1. GeSiO4 [Cm], Cm-type order, 50% pairs of dissimilar atoms: AM05 (remark: doubtful: it includes the strain energy of another functional's geometry) energy per atom referenced to the Cm-ordered phase with 75% unlike pairs -0.866 meV/atom